DFT results

Calculations on HgAs2S4 (P1, #1) with the RPA on a reaction (on r2SCAN's orbitals) yield an energy released by reactive uptake of O2 in the random-phase approximation of 4.10 eV per molecule. Calculations on arsenopyrite-type rhodium diphosphide (P21/c, #14) (reaction: uptake_O2) with the RPA on a reaction (on r2SCAN's orbitals) yield an energy released by reactive uptake of O2 in the random-phase approximation of 5.31 eV per molecule.